crystal & space group & system & functional & remark & result \\
\hline
Ga3NPAs & P3m1 & neutral As vacancy (site 1 of 2), 36-atom cell & optPBE-vdW & doubtful & total spin moment per cell 0.969 Bohr magnetons \\
Al₈PAs₅Sb₂ & No. 8 & neutral vacant Al site (site 1 of 8), supercell of 32 atoms & PBEsol & doubtful & total spin moment per cell 0.255 Bohr magnetons; maximum local spin moment 0.029 Bohr magnetons \\
wurtzite-stannite Cu₂CdSiSe₄ & - & Bi-for-Cd substitution, 1 of 4 replaced & r2SCAN+D3(BJ) & - & total spin moment per cell 1 Bohr magnetons; maximum local spin moment 0.333 Bohr magnetons \\
TlNbOF₄ & No. 5 & Zr-for-Nb substitution, 1 of 4 replaced & SOGGA & doubtful & total spin moment per cell 0.160 Bohr magnetons; maximum local spin moment 0.066 Bohr magnetons \\
ZnTa₂N₄ & No. 141 & Cu-for-Zn substitution, 1 of 4 replaced & PBEsol+SOC & doubtful & total spin moment per cell 0.453 Bohr magnetons; maximum local spin moment 0.170 Bohr magnetons; max. abs. orbital moment on a single atom 0.027 Bohr magnetons \\
SrBeSbH & P3m1 & neutral Be interstitial, 72-atom cell & r2SCAN & doubtful: the moment doesn't fit the electron count, so bands are partly filled on this k-mesh & total spin moment per cell 0.957 Bohr magnetons; maximum local spin moment 0.199 Bohr magnetons \\
Ba₂CaUO₆ & No. 14 & neutral Ba-on-U antisite, supercell of 40 atoms & r2SCAN & - & total spin moment per cell 3.996 Bohr magnetons; maximum local spin moment 0.466 Bohr magnetons \\
1T-PtS2 & P-3m1 & Ta substituting for Pt, 1 in 9 & r2SCAN-L & - & total spin moment per cell 1 Bohr magnetons; maximum local spin moment 0.321 Bohr magnetons \\
RbMgCrF₆ & No. 149 & K-for-Rb substitution, x_K = 25% & r2SCAN+rVV10 & - & total spin moment per cell 12 Bohr magnetons; maximum local spin moment 2.553 Bohr magnetons \\
W₂Mo₂S₇Te & No. 6 & Bi-for-Mo substitution (next to 5 S and 1 Te), 1 of 4 replaced & DD-RSH-CAM & doubtful & total spin moment per cell 0.500 Bohr magnetons; maximum local spin moment 0.099 Bohr magnetons \\